Calculated properties

PBEsol run on MgInBi (space group F-43m) (remark: without LO-TO splitting) finished: ω_max(Γ) = 196 cm^-1
MACE-MPA-0 (machine-learned potential) run on TiNb2Mo3 (space group Cmm2), +3.6% biaxial strain in the (100) plane (remark: without LO-TO splitting) finished: ω_max(Γ) = 199 cm^-1
PBEsol run on ordered Mg0.5Zn0.5O (space group Cmmm), biaxially strained by -1.5% in the (001) plane (remark: without LO-TO splitting) finished: ω_max(Γ) = 608 cm^-1
HSE06 run on ordered Sr0.5Ca0.5Cd (space group Fm-3m), at the lattice parameters of SrCaAg2 (remark: without LO-TO splitting) finished: ω_max(Γ) = 167 cm^-1